Compound & Symmetry & System & Theory & Result \\
\hline
V15AsP64 & C2 & - & r²SCAN & modulus of elasticity in shear 57 GPa; Young's modulus (Y) 138 GPa \\
Lu6WO12 & R-3, No. 148 & - & HSE06 (on a learned potential's structures, which DFT didn't relax again where its forces were small, with any size correction from that potential's own relaxations, and in HSE06's lattice) & lowest barrier to long-range interstitial Cu migration with the HSE06 hybrid functional 1.491 eV \\
V4O7 & P-1 & - & r²SCAN+U & crystal density 4.69 g/cm³; decomposition energy ΔE_d (compound minus competing phases) -1 meV per atom \\
Ag16Hg8Ge7WS32 & P1, No. 1 & - & r²SCAN & volume 23.3 A^3/atom \\
palladium monosilicide & P2_13, No. 198 & - & r²SCAN & average formation energy E_f for a vacancy set -1.38 eV \\
SrSmAl3O7 & Cmm2 & - & r²SCAN & volume 13.2 A^3/atom \\
Ag2HgSiTe2Se2 & C2, No. 5 & - & r²SCAN+rVV10 & formation energy -0.19 eV atom⁻¹ \\
CuCdF4 & I4/mcm, No. 140 & element: Cu & r²SCAN+U+V (U and V by linear response) & maximum atomic moment m_max within r²SCAN+U+V 0.81 μB \\
ordered Ga0.875Al0.125As & F-43m, No. 216 & Sn_{As} & r²SCAN, against HSE06's band edges & E_A − E_V 0.30 eV; deepest defect level measured from the nearest band edge 0.30 eV \\
(1 1 0) Zr2IrZn surface & Fm-3m, No. 225 & - & r²SCAN & γ_surf 1.27 J m⁻² \\
(2 1 0) TiPtSi surface & Pnma, No. 62 & - & r²SCAN & energy of fluorine adsorption with the regularized-restored SCAN (r²SCAN) functional -1.745 eV \\
Co8AuGe8Te7 & P1, No. 1 & - & r²SCAN & modulus of elasticity in shear 69 GPa; Young's modulus (Y) 171 GPa \\